Crystal  Space group  System  Functional  Remark  Result
the gas-phase silylation ZnCl2 + SiH2Cl2 → Zn(SiHCl2)Cl + HCl  -  -  transition-state theory with Eckart tunneling on PW6B95-D3(BJ)//ωB97X-D3(BJ)  not checked against measurements  common logarithm of the high-pressure limiting rate coefficient in cm³ molecule⁻¹ s⁻¹ at 100 °C -35.6; common logarithm of the high-pressure limiting rate coefficient in cm³ molecule⁻¹ s⁻¹ at 200 °C -30.9; common logarithm of the high-pressure limiting rate coefficient in cm³ molecule⁻¹ s⁻¹ at 300 °C -27.7; common logarithm of the high-pressure limiting rate coefficient in cm³ molecule⁻¹ s⁻¹ at 400 °C -25.5
amorphous Si3N4 with 4.3 NH2 and 4.3 NH per nm²  -  reaction N-H* + hexyne → N-(hexyne·H)* (hexyne = 3-hexyne), 1.16 nm² cell, gas at 10 Pa  transition-state theory on HSE06-D3(BJ)//r2SCAN+rVV10  r2SCAN+rVV10 missed its lab check on sticking probabilities; its edge-sharing tetrahedra may be unusually reactive; one patch of a glass that a learned potential made; the slab has a lower form  log10 of the net rate per site in s⁻¹ at 150 °C, for this reaction in the absence of competing ones -16.0; log10 of the net rate per site in s⁻¹ at 250 °C, for this reaction in the absence of competing ones -13.3; log10 of the net rate per site in s⁻¹ at 350 °C, for this reaction in the absence of competing ones -11.4; log10 of the net rate per site in s⁻¹ at 450 °C, for this reaction in the absence of competing ones -10.0
monoclinic HfO2  P2_1/c  C-Si pair (CO–SiHf), charge +3, spin 1/2, on the O site with 3 Hf at a mean 2.08 Å, about C1 symmetry, nucleus: O with 1 C at 1.38 Å and 2 Hf at 2.12 to 2.19 Å, 1.38 Å from the atom with the most spin  r2SCAN on HSE06 geometries  -  electric quadrupole interaction constant eQV_zz/h of O-17 -7.54 MHz; N↑ − N↓ in the atom's Voronoi cell 0.080 electrons
Al0.67Sc0.33N (wurtzite), Lu content 4.17% of cation sites  -  zero pressure, single Al30Sc16Lu2N48 SQS realization, uniform (no nucleation or domain walls) switching through the layered hexagonal structure  r2SCAN+rVV10  -  mean distance moved by the anions relative to the cations 1.022 Å; average effective charge carried by an anion during switching -3.03 e